DFT-r2SCAN predicts that Ba2HfOS3 [Immm] has a F_vib including zero-point energy at 50 K of 33 meV per atom, a F_vib including zero-point energy at 100 K of 29 meV per atom, a F_vib including zero-point energy at 200 K of 9 meV per atom, a F_vib including zero-point energy at 298 K of -21 meV per atom, a F_vib including zero-point energy at 600 K of -157 meV per atom and a F_vib including zero-point energy at 1000 K of -395 meV per atom.